DFT results

Q: What does HSE06+D3 give for VCl3 (space group P-31m)?
A: The total magnetic moment per atom is 0.5 μ_B/atom.

Q: What does HSE06 hybrid DFT give for USi (space group Pnma, orthorhombic)?
A: The total magnetic moment per atom is 1.1 μ_B/atom.

Q: What does DFT-LDA give for TiBr₂Cl (space group Ama2, orthorhombic)?
A: The total magnetic moment per atom is 0.0 μ_B/atom.

Q: What does LDA+U give for a (11-20)-oriented surface of TbPtP (space group P-6m2, hexagonal) (film 4.1 angstroms in thickness)?
A: The total magnetic moment per atom is 2.0 μ_B/atom.

Q: What does HSE06 hybrid DFT give for a (100)-oriented surface of Ir₂CoNi (space group I-4m2, tetragonal) (film 3.6 angstroms in thickness) (remark: doubtful: the run may have ended in a false, metastable or unconverged electronic or spin state)?
A: The total magnetic moment per atom is 0.9 μ_B/atom.

Task: estimate the HSE06 hybrid DFT result for a (001) film of YFe4Sn6 (about 9 Å thick (on the ordered crystal's own axes), with Si for the outermost Sn).
Answer: total magnetic moment per atom 0.9 μ_B/atom

Task: estimate the HSEsol result for EuRh2Ge2 (space group I4/mmm).
Answer: total magnetic moment per atom 1.4 μ_B/atom

Task: estimate the r2SCAN meta-GGA result for a (001)-oriented surface of RhCo (space group C2/m, monoclinic) (film 12.9 angstroms in thickness).
Answer: total magnetic moment per atom 1.5 μ_B/atom